1. tetragonal SrTiO₃(001) with SrO termination, initially bare, after uptake of 0.8 HCl/nm², reaction HCl(g) → HCl(surface, split or whole), A = 1.21 nm² per surface cell: r²SCAN+rVV10 (remark: not checked against measurements) coverage-averaged reaction energy, 0 → this coverage -2.70 eV
2. 4H-SiC(0001̄) terminated by one H per top-layer C atom, after adsorption of 4.1 HF nm⁻², reaction HF(g) → HF(surface, split or whole), A = 0.98 nm² per surface cell: RPA@PBEsol//r²SCAN+rVV10 (remark: r2SCAN+rVV10 missed its lab check on metals; a rebuilt layer, which a real surface needn't reach; on the hexagonally stacked one of this polytype's two terraces) coverage-averaged reaction energy, 0 → this coverage -1.05 eV
3. GaN(10-10), with one F on each top Ga and one H on each top N, after replacing 3.0 N per nm² by 3 F each, reaction N(surface) + 3/2 F2(g) → 3 F(surface) + 1/2 N2(g), 0.99 nm² cell: rev-vdW-DF2//r²SCAN+rVV10 (remark: not checked against measurements; a rebuilt layer, which a real surface needn't reach) coverage-averaged reaction energy, 0 → this coverage -8.54 eV
4. initially bare α-MoO3(010), after replacing 5.4 O per nm² by S, reaction O(surface) + H2S(g) → S(surface) + H2O(g), A = 1.29 nm² per surface cell: r²SCAN+rVV10 (remark: not checked against measurements; the slab may be too thin) coverage-averaged reaction energy, 0 → this coverage -0.12 eV, mean energy change of the reaction on going from 3.1 nm⁻² to this coverage -0.11 eV
5. initially bare Si(111), with adatoms and rest atoms (2×2), after adsorbing 1.3 Cl per nm², reaction HCl(g) → Cl(surface) + 1/2 H2(g), 1.53 nm² cell: RPBE//r²SCAN+rVV10 (remark: r2SCAN+rVV10 missed its lab check on metals) coverage-averaged reaction energy, 0 → this coverage -1.37 eV
6. initially bare rutile GeO2(110), after replacing 3.7 O per nm² by S, reaction O(surface) + 1/2 S2(g) → S(surface) + 1/2 O2(g), A = 1.07 nm² per surface cell: RPBE//r²SCAN+rVV10 (remark: not checked against measurements; a rebuilt layer, which a real surface needn't reach; sensitive to the slab's thickness) coverage-averaged reaction energy, 0 → this coverage 1.63 eV
7. InP(110) slab, initially bare, with O surface coverage of 2.0 atoms per square nanometre, reaction O(g) → O(surface), A = 1.47 nm² per surface cell: RPBE//r²SCAN+rVV10 (remark: r2SCAN+rVV10 missed its lab check on metals; a rebuilt layer, which a real surface needn't reach) coverage-averaged reaction energy, 0 → this coverage -5.36 eV
8. initially bare Ag(111), after adsorbing 4.6 H per nm², reaction H(g) → H(surface), 0.86 nm² cell: rev-vdW-DF2//r²SCAN+rVV10 (remark: r2SCAN+rVV10 missed its lab check) coverage-averaged reaction energy, 0 → this coverage -2.26 eV
9. Ir(111), with a quarter layer of O in fcc hollows (2×2), after adsorbing 11.8 F per nm², reaction 1/2 F2(g) → F(surface), 1.02 nm² cell: RPBE//r²SCAN+rVV10 (remark: r2SCAN+rVV10 missed its lab check; a rebuilt layer, which a real surface needn't reach; r2SCAN+rVV10's magnetism here may be an artefact) coverage-averaged reaction energy, 0 → this coverage -1.82 eV, mean energy change of the reaction on going from 7.9 nm⁻² to this coverage -1.64 eV
10. Ge(100)-(2×1):Cl (one Cl on each dimer atom) with 3.1 Cl per nm² replaced by F, reaction Cl(surface) + 1/2 F2(g) → F(surface) + 1/2 Cl2(g), A = 1.28 nm² per surface cell: rev-vdW-DF2//r²SCAN+rVV10 (remark: r2SCAN+rVV10 missed its lab check on metals) coverage-averaged reaction energy, 0 → this coverage -1.48 eV
11. ZrN(100) slab, initially bare, with S surface coverage of 1.2 atoms per square nanometre, reaction 1/2 S2(g) → S(surface), A = 0.84 nm² per surface cell: RPBE//r²SCAN+rVV10 (remark: not checked against measurements) coverage-averaged reaction energy, 0 → this coverage -1.96 eV
12. initially clean GaAs(110) with 2.2 adsorbed HCl molecules per nm², reaction HCl(g) → HCl(surface, split or whole), A = 1.35 nm² per surface cell: RPBE//r²SCAN+rVV10 (remark: r2SCAN+rVV10 missed its lab check on metals) coverage-averaged reaction energy, 0 → this coverage -0.78 eV, mean energy change of the reaction on going from 0.7 nm⁻² to this coverage -0.82 eV
13. initially bare rutile SnO2(110), after replacing 3.1 O per nm² by S, reaction O(surface) + 1/2 S2(g) → S(surface) + 1/2 O2(g), 1.29 nm² cell: r²SCAN+rVV10 (remark: not checked against measurements; sensitive to the slab's thickness) coverage-averaged reaction energy, 0 → this coverage 1.12 eV
14. rearranged bare (0001)-oriented beta-Si₃N₄ surface after adsorbing 4.0 × 10¹⁴ Cl atoms/cm², reaction Cl(g) → Cl(surface), A = 1.50 nm² per surface cell: r²SCAN+rVV10 (remark: not checked against measurements; a rebuilt layer, which a real surface needn't reach; its edge-sharing tetrahedra may be unusually reactive) coverage-averaged reaction energy, 0 → this coverage -3.83 eV
15. surface of amorphous Al₂O₃, initially clean, on which O atoms at an areal density of 5.4 nm⁻² have each been replaced with 2 Br, reaction O(surface) + Br2(g) → 2 Br(surface) + 1/2 O2(g), A = 1.11 nm² per surface cell: r²SCAN+rVV10 (remark: not checked against measurements; a rebuilt layer, which a real surface needn't reach; one patch of a glass that a learned potential made; the slab may be too thin) coverage-averaged reaction energy, 0 → this coverage 0.73 eV
16. (100) surface of Si₀.₅Ge₀.₅, reconstructed p(2×2) with buckled dimers and initially bare, after adsorbing 4.9 Cl per square nanometre, reaction 1/2 Cl2(g) → Cl(surface), A = 1.23 nm² per surface cell: RPBE//r²SCAN+rVV10 (remark: r2SCAN+rVV10 missed its lab check on metals; one random arrangement of the alloy) coverage-averaged reaction energy, 0 → this coverage -2.05 eV, mean energy change of the reaction on going from 3.3 nm⁻² to this coverage -1.84 eV
17. clean Nb(110) surface after uptake of 9.8 Br atoms/nm², reaction HBr(g) → Br(surface) + 1/2 H2(g), A = 0.92 nm² per surface cell: r²SCAN+rVV10 (remark: this method missed its lab check) coverage-averaged reaction energy, 0 → this coverage -2.33 eV
18. O adsorbed on clean diamond C(100)-2×1 with unbuckled dimers, 7.9 atoms/nm², reaction H2O(g) → O(surface) + H2(g), A = 1.01 nm² per surface cell: RPBE//r²SCAN+rVV10 (remark: r2SCAN+rVV10 missed its lab check on metals; a rebuilt layer, which a real surface needn't reach; r2SCAN+rVV10's magnetism here may be an artefact) coverage-averaged reaction energy, 0 → this coverage -0.17 eV
19. clean Ta(110) surface after uptake of 13.0 O atoms/nm², reaction H2O(g) → O(surface) + H2(g), A = 0.92 nm² per surface cell: RPBE//r²SCAN+rVV10 (remark: r2SCAN+rVV10 missed its lab check) coverage-averaged reaction energy, 0 → this coverage -1.81 eV
20. pristine CoSi₂(111) slab with Si-Co-Si trilayer termination after N adsorption at 16.4 per nm², reaction NH3(g) → N(surface) + 3/2 H2(g), A = 1.10 nm² per surface cell: rev-vdW-DF2//r²SCAN+rVV10 (remark: not checked against measurements; a rebuilt layer, which a real surface needn't reach; r2SCAN+rVV10's magnetism here may be an artefact) coverage-averaged reaction energy, 0 → this coverage -0.40 eV
21. rearranged form of bare C54-TiSi2(001), after adsorbing 0.6 N per nm², reaction NH3(g) → N(surface) + 3/2 H2(g), 1.57 nm² cell: r²SCAN+rVV10 (remark: not checked against measurements; a rebuilt layer, which a real surface needn't reach) coverage-averaged reaction energy, 0 → this coverage -0.77 eV
22. initially bare Pd(100), after adsorbing 13.2 Cl per nm², reaction Cl(g) → Cl(surface), 1.21 nm² cell: RPBE//r²SCAN+rVV10 (remark: r2SCAN+rVV10 missed its lab check; a rebuilt layer, which a real surface needn't reach; its electronic state is in doubt; r2SCAN+rVV10's magnetism here may be an artefact) coverage-averaged reaction energy, 0 → this coverage -2.09 eV
23. initially bare W(100), after adsorbing 7.5 F per nm², reaction HF(g) → F(surface) + 1/2 H2(g), 0.80 nm² cell: r²SCAN+rVV10 (remark: this method missed its lab check; r2SCAN+rVV10's magnetism here may be an artefact) coverage-averaged reaction energy, 0 → this coverage -1.99 eV
24. anatase TiO₂(001), initially without adsorbates, modified by swapping 5.5 O per square nanometre for 2 Br apiece, reaction O(surface) + 2 HBr(g) → 2 Br(surface) + H2O(g), A = 1.28 nm² per surface cell: HSE06//r²SCAN+rVV10 (remark: not checked against measurements; a rebuilt layer, which a real surface needn't reach; the starting surface has a lower form) coverage-averaged reaction energy, 0 → this coverage -1.07 eV, mean energy change of the reaction on going from 3.1 nm⁻² to this coverage -0.34 eV